Computed values

Crystal; Space group; Theory; Result
SrV3NSe4; No. 59; r²SCAN; "density ρ 5.22 g/cm³; energy above the lowest-energy combination of other phases 84 meV/atom; atomisation energy per atom 4.71 eV per atom"
Sn3Bi2; R-3m; r2SCAN+rVV10; "density ρ 7.17 g/cm³; energy above the lowest-energy combination of other phases 48 meV/atom; atomisation energy per atom 3.05 eV per atom; electronic density of states at the Fermi level N(EF) 0.09 per eV per atom"
Ca3Fe2Cu2As4; No. 6; r²SCAN; "density ρ 5.06 g/cm³; energy above the lowest-energy combination of other phases 107 meV/atom; atomisation energy per atom 3.85 eV per atom; electronic density of states at the Fermi level N(EF) 0.19 per eV per atom"
FePtSi2; P21/m; r²SCAN; "density ρ 9.48 g/cm³; atomisation energy per atom 5.42 eV per atom; electronic density of states at the Fermi level N(EF) 0.16 per eV per atom"
ThMn3Au2; No. 191; r²SCAN; "density ρ 11.23 g/cm³; energy above the lowest-energy combination of other phases 26 meV/atom; atomisation energy per atom 4.12 eV per atom; electronic density of states at the Fermi level N(EF) 0.51 per eV per atom"
Lu2Ta5V3Fe20; No. 119; r²SCAN; "density ρ 10.22 g/cm³; atomisation energy per atom 5.23 eV per atom; electronic density of states at the Fermi level N(EF) 0.867 per eV per atom"
Sr3VO5; No. 130; r2SCAN+U; "density ρ 4.67 g/cm³; energy above the lowest-energy combination of other phases 31 meV/atom"
WGa9; No. 55; r²SCAN; "density ρ 7.49 g/cm³; energy above the lowest-energy combination of other phases 45 meV/atom; atomisation energy per atom 3.35 eV per atom; electronic density of states at the Fermi level N(EF) 0.20 per eV per atom"
Sr5C2Te; No. 8; r²SCAN; "density ρ 3.20 g/cm³; energy above the lowest-energy combination of other phases 68 meV/atom; atomisation energy per atom 3.82 eV per atom; electronic density of states at the Fermi level N(EF) 0.26 per eV per atom"
Pt3Ge5; No. 31; r²SCAN; "density ρ 10.88 g/cm³; energy above the lowest-energy combination of other phases 25 meV/atom; atomisation energy per atom 4.91 eV per atom; electronic density of states at the Fermi level N(EF) 0.23 per eV per atom"
Ba2Y2S5; No. 11; r²SCAN; "density ρ 4.08 g/cm³; energy above the lowest-energy combination of other phases 52 meV/atom; atomisation energy per atom 5.43 eV per atom"
Sc4MoN4; P4/nmm; r²SCAN; "density ρ 5.16 g/cm³; energy above the lowest-energy combination of other phases 22 meV/atom; atomisation energy per atom 6.46 eV per atom; electronic density of states at the Fermi level N(EF) 0.15 per eV per atom"
LaAlZrO5; No. 2; r²SCAN; "density ρ 5.13 g/cm³; energy above the lowest-energy combination of other phases 54 meV/atom; atomisation energy per atom 7.04 eV per atom"
Ti2Ru2Si; P63/mmc; r²SCAN; "density ρ 7.73 g/cm³; energy above the lowest-energy combination of other phases 64 meV/atom; atomisation energy per atom 6.16 eV per atom"
AlV2O4; No. 141; r2SCAN+U; "density ρ 4.53 g/cm³; energy above the lowest-energy combination of other phases -46 meV/atom; electronic density of states at the Fermi level N(EF) 0.12 per eV per atom"
Ag2HgSiTeS3; No. 8; r2SCAN+rVV10; "density ρ 5.84 g/cm³; energy above the lowest-energy combination of other phases 68 meV/atom; atomisation energy per atom 3.27 eV per atom"